Computed values

Calculations on a surface Co atom (bonded to H and 7 Si; 0.5 Å below the adsorbate-free surface's top heavy atom; one of 2 alike) beside reacted trisilylamine (split into H7NSi3 (on Co and Si), H (on Co) and H (on Co and Si)) on clean Si-Co-Si trilayer-terminated CoSi2(111) (surface coverage 0.91 nm⁻²) with RPBE ΔSCF on r2SCAN+rVV10 geometries (remark: its lab check passed, but had no case like this; other products may be lower) yield a Co 2p3/2 BE shift from the substrate signal of -0.02 eV.
With RPBE ΔSCF on r2SCAN+rVV10 geometries, we obtain for a surface Co atom (bonded to 9 Co, and to 2 F of the adsorbate; 0.1 Å above the adsorbate-free surface's top heavy atom) beside reacted ClF3 (split into Cl (on Co) and 3 × F (on Co)) on Co(0001) (clean surface) (surface coverage 1.19 nm⁻²) (remark: its lab check passed, but had no case like this; other products may be lower; about the mean of a spin-split line) a Co 2p3/2 BE shift from the substrate signal of -0.14 eV.